tetragonal Mo5Ge3 (#140), under uniaxial strain of -0.75% in the [110] direction by HSEsol → computed band gap 0.0 eV; vs experiment: unstrained Mo5Ge3 (I4/mcm): band gap 0 eV (metallic, no gap)